[SevenNet-0 (machine-learned potential)] Ga4PAs3 (I-42m), neutral As vacancy (site 2 of 2), 32-atom cell, from the pure elements: formation energy = 2.59 eV
[DFT-r2SCAN] Cu₂ZnSnS₄ (I4̄), neutral Cu vacancy (site 2 of 2), 32-atom simulation cell, with respect to the elemental phases: formation energy = 0.89 eV
[DFT-PBE] ZrTe₅, neutral Te vacancy (next to 4 Te and 2 Zr) in a sheet, 36-atom supercell, Zr-rich conditions (remark: doubtful): formation energy = 1.03 eV
[optB88-vdW] ZrMoS₄ (P6̄m2), neutral S vacancy (next to 3 Mo), 24-atom simulation cell, with respect to the elemental phases (remark: doubtful: it includes the strain energy of another functional's geometry): formation energy = 3.51 eV
[MACE-MPA-0 (machine-learned potential)] HfNbN2 (P3m1), neutral N vacancy, 36-atom cell, from the pure elements: formation energy = 2.30 eV
[PET-OMat-S (machine-learned potential)] ordered W₀.₂₅Mo₀.₇₅Te₂ (P6̄m2), neutral antisite W on the Mo sublattice (site 2 of 2), 36-atom simulation cell, with respect to the elemental phases (remark: doubtful: it includes the strain energy of another functional's geometry): formation energy = 0.59 eV
[DFT-PBE] AsSbSTe₂, neutral antisite S on the As sublattice in a sheet, +1.5% in-plane biaxial strain, 35-atom supercell, referenced to the pure elements (remark: doubtful: it includes the strain energy of another functional's geometry): formation energy = 0.96 eV
[revPBE] In2GeSiO7 (Cm), neutral H interstitial, 33-atom cell, from the pure elements (remark: doubtful: it includes the strain energy of another functional's geometry): formation energy = 1.19 eV